Simulation summary

According to PBEsol ΔSCF on r2SCAN geometries, Hf on La's site next to Sr on La's site in hexagonal La2O3 (P-3m1) (charge 0, on the O site with 4 La at 2.37 to 2.45 Å, atom: Sr with 7 O at 2.43 to 3.02 Å, part of the defect) (remark: such values missed their lab check, which had only other elements) has a core-level Sr 3d binding-energy shift (relative to Sr on La's site at charge -1) of 0.32 eV.
At the r2SCAN ΔSCF level, Nb on Hf's site next to Sr on Hf's site in monoclinic HfO2 (P21/c) (charge -1, atom: Sr with 7 O at 2.28 to 2.47 Å, part of the defect) (remark: such values missed their lab check, which had only other elements) shows a core-level Sr 3d binding-energy shift (relative to Sr on Hf's site at charge -2) of 0.37 eV, an initial-state part of the Sr 3d shift (relative to Sr on Hf's site at charge -2) of 0.37 eV and a final-state (screening) part of the Sr 3d shift (relative to Sr on Hf's site at charge -2) of 0.00 eV.